Formula; Symmetry; System; Functional; Depth of the valence band maximum below the vacuum level from DD-RSH-CAM [eV]; DD-RSH-CAM electron affinity [eV]
CsBe2Al2SbTe4; P-421m; (001) surface; DD-RSH-CAM, as a correction to r2SCAN+rVV10; 1.51; -0.74